diffusion of the pair of substitutional Cl and a vacancy on Al sites along the Σ5 (310)[001] symmetric tilt grain boundary in CsCl-type NiAl was studied in PBEsol (remark: not checked against measurements), where its segregation energy from the same defect in bulk NiAl (negative if bound) equals -2.32 eV.